Compound & Space group & Functional & Mean distance between the silicon site and the 3 closest atoms [Å] \\
\hline
Si2Te5 & C2/m & r²SCAN & 2.605 \\